DFT results

[r2SCAN meta-GGA] amorphous InGaZnO4 with a low mass density of 4.75 g cm⁻³, O atom (bonded to 2 In and 1 Ga; 2.96 Å from the defect) at an O vacancy holding one H (charge -1; as H on metal; the missing O was bonded to 2 In and 1 Zn; nearest metals Zn at 1.8 Å, In at 2.3 Å, In at 2.3 Å, Ga at 3.2 Å and Ga at 3.7 Å) (remark: not checked against measurements; a learned potential made the glass; metals trap two of the electrons, and in HSE06 such forms are almost never as stable as charge +1; without the cell's charged background, about 0.2 eV higher per unit of positive charge; with the core hole its sign may differ): initial-state ΔBE(O 1s) vs. the O mean in the defect-free film = -0.40 eV, initial-state oxygen 1s core-electron binding energy minus that of the same atom without the defect = -0.06 eV
[r2SCAN meta-GGA] amorphous In-Zn-O with In:Zn = 1:1, O atom (neighbours Zn at 1.94 Å (which has 4 O), In at 2.08 Å (6 O), In at 2.17 Å (6 O), In at 2.18 Å (5 O); 2.93 Å from the defect) at an O vacancy holding two H (charge 0; as two H on metals; the missing O was bonded to 4 In; nearest metals In at 2.1 Å, In at 2.1 Å, In at 2.3 Å, In at 2.5 Å and In at 3.5 Å) (remark: not checked against measurements; a learned potential made the glass; includes a lasting rearrangement of the glass; with the core hole its sign may differ): initial-state ΔBE(O 1s) vs. the O mean in the defect-free film = 0.30 eV, initial-state oxygen 1s core-electron binding energy minus that of the same atom without the defect = 0.53 eV
[r2SCAN meta-GGA] amorphous Ga-Zn-O with Ga:Zn = 1:2, O atom (bonded to 2 Ga and 2 Zn; to 2 Ga and 1 Zn without the defect; 2.70 Å from the defect) at interstitial H (charge -1; as H on metal; nearest metals Zn at 1.6 Å, Zn at 1.8 Å, Ga at 2.8 Å, Ga at 2.9 Å and Ga at 3.1 Å) (remark: not checked against measurements; a learned potential made the glass; usually not the lowest form at this charge; without the cell's charged background, about 0.2 eV higher per unit of positive charge; with the core hole its sign may differ): initial-state ΔBE(O 1s) vs. the O mean in the defect-free film = 0.41 eV, initial-state oxygen 1s core-electron binding energy minus that of the same atom without the defect = 0.11 eV
[r2SCAN meta-GGA] amorphous In2O3 (a-In2O3), O atom (bonded to 4 In; 2.82 Å from the defect) at an O vacancy holding two H (charge 0; as two H on metals; the missing O was bonded to 4 In; nearest metals In at 2.0 Å, In at 2.2 Å, In at 2.3 Å, In at 2.6 Å and In at 3.7 Å) (remark: not checked against measurements; a learned potential made the glass; with the core hole its sign may differ): initial-state ΔBE(O 1s) vs. the O mean in the defect-free film = 0.29 eV, initial-state oxygen 1s core-electron binding energy minus that of the same atom without the defect = 0.08 eV
[PBEsol on HSE06 geometries] amorphous Al2O3 film on amorphous InGa3Zn2O8, model's only O atom bonded to one Al, one In and one Zn in the amorphous InGa3Zn2O8 in a stack (remark: atoms' shifts narrowly missed their lab check; one small model of the interface): initial-state O 1s chemical shift referenced to the mean peak position inside the amorphous InGa3Zn2O8 layer = -0.91 eV
[r2SCAN meta-GGA] amorphous oxide with a metal composition of In:Ga:Zn = 1:3:6, O atom (bonded to 2 In and 2 Zn; 2.65 Å from the defect) at interstitial H (charge -1; as H on metal; nearest metals Zn at 1.6 Å, Zn at 1.6 Å, In at 2.7 Å, Zn at 3.1 Å and Zn at 3.2 Å) (remark: not checked against measurements; a learned potential made the glass; usually not the lowest form at this charge; includes a lasting rearrangement of the glass; without the cell's charged background, about 0.2 eV higher per unit of positive charge; with the core hole its sign may differ): initial-state ΔBE(O 1s) vs. the O mean in the defect-free film = -0.18 eV, initial-state oxygen 1s core-electron binding energy minus that of the same atom without the defect = -0.06 eV
[r2SCAN meta-GGA] amorphous In-Ga-Zn oxide (In:Ga:Zn = 2:1:1), O atom (bonded to 3 In and 1 Ga; 3.89 Å from the defect) at interstitial H (charge +1; as a hydroxyl; nearest metals In at 2.6 Å, Ga at 2.6 Å, In at 2.6 Å, Ga at 2.6 Å and In at 2.9 Å) (remark: not checked against measurements; a learned potential made the glass; includes a lasting rearrangement of the glass; without the cell's charged background, about 0.2 eV higher per unit of positive charge; with the core hole its sign may differ): initial-state ΔBE(O 1s) vs. the O mean in the defect-free film = -0.23 eV, initial-state oxygen 1s core-electron binding energy minus that of the same atom without the defect = -0.02 eV
[r2SCAN meta-GGA] amorphous In-Ga-O with In:Ga = 1:2, O atom (neighbours Ga at 1.83 Å (which has 4 O), Ga at 1.86 Å (4 O), Ga at 1.94 Å (3 O); 3.0 Å from the defect) at an O vacancy (charge 0; the missing O was bonded to 1 In and 2 Ga; nearest metals Ga at 1.6 Å, Ga at 1.7 Å, In at 2.2 Å, In at 3.3 Å and Ga at 3.5 Å) (remark: not checked against measurements; a learned potential made the glass; with the core hole its sign may differ): initial-state ΔBE(O 1s) vs. the O mean in the defect-free film = 0.14 eV, initial-state oxygen 1s core-electron binding energy minus that of the same atom without the defect = -0.24 eV
[r2SCAN meta-GGA] amorphous In-Zn-O with In:Zn = 1:2, O atom (bonded to 1 In and 3 Zn; 2.33 Å from the defect) at an O vacancy (charge +2; the missing O was bonded to 1 In and 3 Zn; nearest metals Zn at 2.0 Å, Zn at 2.2 Å, In at 2.4 Å, Zn at 2.7 Å and Zn at 3.3 Å) (remark: not checked against measurements; a learned potential made the glass; includes a lasting rearrangement of the glass; without the cell's charged background, about 0.2 eV higher per unit of positive charge; with the core hole its sign may differ): initial-state ΔBE(O 1s) vs. the O mean in the defect-free film = 0.42 eV, initial-state oxygen 1s core-electron binding energy minus that of the same atom without the defect = 0.35 eV
[r2SCAN meta-GGA] amorphous In-Ga-O with In:Ga = 1:5, O atom (bonded to 3 Ga; 3.97 Å from the defect) at an O vacancy (charge +2; the missing O was bonded to 3 Ga; nearest metals Ga at 2.0 Å, Ga at 2.2 Å, Ga at 2.3 Å, Ga at 3.2 Å and Ga at 3.9 Å) (remark: not checked against measurements; a learned potential made the glass; without the cell's charged background, about 0.2 eV higher per unit of positive charge; with the core hole its sign may differ): initial-state ΔBE(O 1s) vs. the O mean in the defect-free film = 0.51 eV, initial-state oxygen 1s core-electron binding energy minus that of the same atom without the defect = 0.45 eV
[r2SCAN meta-GGA] amorphous Ga2O3 (a-Ga2O3), O atom (bonded to 3 Ga; 2.76 Å from the defect) at an O vacancy holding one H (charge +1; as H on metal; the missing O was bonded to 4 Ga; nearest metals Ga at 1.8 Å, Ga at 2.1 Å, Ga at 2.2 Å, Ga at 2.3 Å and Ga at 3.4 Å) (remark: not checked against measurements; a learned potential made the glass; without the cell's charged background, about 0.2 eV higher per unit of positive charge; with the core hole its sign may differ): initial-state ΔBE(O 1s) vs. the O mean in the defect-free film = 0.25 eV, initial-state oxygen 1s core-electron binding energy minus that of the same atom without the defect = -0.06 eV
[r2SCAN meta-GGA] amorphous Ga-Zn oxide (Ga:Zn = 1:5), O atom (bonded to 1 Ga and 2 Zn; 3.18 Å from the defect) at an O vacancy holding one H (charge -1; as H on metal; the missing O was bonded to 1 Ga and 3 Zn; nearest metals Zn at 1.4 Å, Zn at 1.9 Å, Zn at 2.0 Å, Ga at 2.3 Å and Zn at 3.3 Å) (remark: not checked against measurements; a learned potential made the glass; it may ionize in a larger cell; metals trap two of the electrons, and in HSE06 such forms are almost never as stable as charge +1; without the cell's charged background, about 0.2 eV higher per unit of positive charge; with the core hole its sign may differ): initial-state ΔBE(O 1s) vs. the O mean in the defect-free film = -0.34 eV, initial-state oxygen 1s core-electron binding energy minus that of the same atom without the defect = 0.15 eV
[r2SCAN meta-GGA] amorphous oxide with a metal composition of In:Ga:Zn = 5:1:6, O atom (bonded to 1 In, 1 Ga and 1 Zn; 1.63 Å from the defect) at interstitial H (charge +1; as a hydroxyl; nearest metals Zn at 2.4 Å, Zn at 2.5 Å, In at 2.5 Å, Zn at 2.5 Å and Ga at 2.6 Å) (remark: not checked against measurements; a learned potential made the glass; without the cell's charged background, about 0.2 eV higher per unit of positive charge; with the core hole its sign may differ): initial-state ΔBE(O 1s) vs. the O mean in the defect-free film = 0.22 eV, initial-state oxygen 1s core-electron binding energy minus that of the same atom without the defect = 0.34 eV
[r2SCAN meta-GGA] amorphous oxide with a metal composition of In:Ga:Zn = 3:1:2, O atom (bonded to 3 In and 1 Zn; 2.93 Å from the defect) at an O vacancy holding one H (charge -1; as H on metal; the missing O was bonded to 2 In and 2 Zn; nearest metals In at 1.3 Å, In at 1.7 Å, In at 2.8 Å, Zn at 3.8 Å and Ga at 3.8 Å) (remark: not checked against measurements; a learned potential made the glass; metals trap two of the electrons, and in HSE06 such forms are almost never as stable as charge +1; without the cell's charged background, about 0.2 eV higher per unit of positive charge; with the core hole its sign may differ): initial-state ΔBE(O 1s) vs. the O mean in the defect-free film = -0.37 eV, initial-state oxygen 1s core-electron binding energy minus that of the same atom without the defect = -0.28 eV
[r2SCAN meta-GGA] amorphous In-Ga-Zn oxide (In:Ga:Zn = 4:2:3), O atom (bonded to 3 In and 1 Ga; 3.70 Å from the defect) at an O vacancy (charge 0; the missing O was bonded to 2 In and 2 Zn; nearest metals In at 2.1 Å, Zn at 2.1 Å, Zn at 2.6 Å, In at 3.2 Å and In at 3.5 Å) (remark: not checked against measurements; a learned potential made the glass; it may ionize in a larger cell; includes a lasting rearrangement of the glass; with the core hole its sign may differ): initial-state ΔBE(O 1s) vs. the O mean in the defect-free film = 0.27 eV, initial-state oxygen 1s core-electron binding energy minus that of the same atom without the defect = 0.08 eV
[r2SCAN meta-GGA] amorphous oxide with a metal composition of In:Ga:Zn = 2:3:1, O atom (bonded to 3 Ga; 3.65 Å from the defect) at interstitial H (charge +1; as a hydroxyl; nearest metals Ga at 2.6 Å, Zn at 2.6 Å, Ga at 2.6 Å, Ga at 2.9 Å and Ga at 3.3 Å) (remark: not checked against measurements; a learned potential made the glass; without the cell's charged background, about 0.2 eV higher per unit of positive charge; with the core hole its sign may differ): initial-state ΔBE(O 1s) vs. the O mean in the defect-free film = 0.41 eV, initial-state oxygen 1s core-electron binding energy minus that of the same atom without the defect = 0.10 eV
[r2SCAN meta-GGA] amorphous In-Zn-O with In:Zn = 2:1, O atom (bonded to 3 In; 2.72 Å from the defect) at an O vacancy holding one H (charge +1; as H on metal; the missing O was bonded to 3 In and 1 Zn; nearest metals Zn at 1.8 Å, In at 2.1 Å, In at 2.3 Å, In at 2.6 Å and In at 3.4 Å) (remark: not checked against measurements; a learned potential made the glass; without the cell's charged background, about 0.2 eV higher per unit of positive charge; with the core hole its sign may differ): initial-state ΔBE(O 1s) vs. the O mean in the defect-free film = -0.37 eV, initial-state oxygen 1s core-electron binding energy minus that of the same atom without the defect = -0.17 eV
[r2SCAN meta-GGA] amorphous oxide with a metal composition of In:Ga:Zn = 1:2:1, O atom (bonded to 2 In, 1 Ga and 1 Zn; to 1 In, 1 Ga and 1 Zn without the defect; 2.54 Å from the defect) at an O vacancy (charge 0; the missing O was bonded to 1 In, 2 Ga and 1 Zn; nearest metals Ga at 1.6 Å, In at 1.6 Å, Zn at 1.9 Å, Ga at 3.2 Å and Ga at 3.2 Å) (remark: not checked against measurements; a learned potential made the glass; includes a lasting rearrangement of the glass; with the core hole its sign may differ): initial-state ΔBE(O 1s) vs. the O mean in the defect-free film = -0.18 eV, initial-state oxygen 1s core-electron binding energy minus that of the same atom without the defect = 0.38 eV
[r2SCAN meta-GGA] amorphous oxide with a metal composition of In:Ga:Zn = 1:1:2, O atom (bonded to 1 In, 1 Ga and 1 Zn; 1.75 Å from the defect) at interstitial H (charge +1; as a hydroxyl; nearest metals Zn at 2.6 Å, In at 2.6 Å, In at 2.8 Å, Zn at 2.8 Å and Ga at 3.0 Å) (remark: not checked against measurements; a learned potential made the glass; without the cell's charged background, about 0.2 eV higher per unit of positive charge; with the core hole its sign may differ): initial-state ΔBE(O 1s) vs. the O mean in the defect-free film = 0.20 eV, initial-state oxygen 1s core-electron binding energy minus that of the same atom without the defect = 0.51 eV
[r2SCAN meta-GGA] amorphous In-Ga-Zn oxide (In:Ga:Zn = 3:1:1), O atom (bonded to 3 In; 3.21 Å from the defect) at interstitial H (charge -1; as H on metal; nearest metals In at 1.7 Å, In at 2.1 Å, In at 3.1 Å, In at 3.5 Å and Ga at 4.0 Å) (remark: not checked against measurements; a learned potential made the glass; usually not the lowest form at this charge; includes a lasting rearrangement of the glass; without the cell's charged background, about 0.2 eV higher per unit of positive charge; with the core hole its sign may differ): initial-state ΔBE(O 1s) vs. the O mean in the defect-free film = -0.60 eV, initial-state oxygen 1s core-electron binding energy minus that of the same atom without the defect = -0.15 eV